| crystal | symmetry | system | method | remark | ratio of majority-spin to total ballistic conductance [%] |
|---|---|---|---|---|---|
| IrAl | Pm$\bar{3}$m | free-standing [111] NW (diameter 0.96 nm), 28 atoms per repeat, as Al14Ir14, 300 K, current along the wire | r2SCAN | not checked against measurements; magnetic here, unlike the bulk, perhaps spuriously; functionals differ widely on its moments; another spin state competes | 26 |